Crystal & Symmetry & Case & Functional & Result & measured \\
\hline
diamond cubic silicon(110) surface & - & 3.8 Å layer with hydrogen surface passivation & revTPSS & ionisation energy 5.18 eV & - \\
MoN (molybdenum mononitride) & P63/mmc & O incorporated on the N sublattice, site fraction 1/16 & PBEsol & length of lattice vector a 2.835 Å; lattice constant c 11.34 Å; mean distance between the dopant and its 6 nearest neighbours 2.214 Å; per-atom volume change ΔV/V0 0.347 % & - \\
Y2PtZn & P4/mmm & - & PBE & length of lattice vector a 3.555 Å; lattice constant c 7.023 Å; density ρ 8.198 g/cm^3; ⟨dNN⟩ 3.046 Å; minimum distance between any two atoms 3.024 Å & - \\
MgZnO2 & R-3m & - & SevenNet-l3i5 (machine-learned potential) & ΔHf -2.00 eV/atom & - \\
thortveitite-type manganese pyrovanadate & - & neutral O vacancy defect (4-fold site), 33-atom cell, chemical potentials of the pure elements & PBE & formation energy 4.22 eV & - \\
GeSiO4 & P-421m & (001) surface, 11.1 Å film & PBE & electron affinity χ 5.39 eV & - \\
fluorite CdF2 & Fm-3m & (111) surface, 15.6 Å film & r2SCAN & E_surf 0.48 J/m² & - \\
corundum-type indium oxide(0001) surface & - & slab thickness = 7.4 Å & HSE06@PBE & ionisation energy 7.79 eV & In2O3 (Ia-3): ionisation energy 8.15 eV \\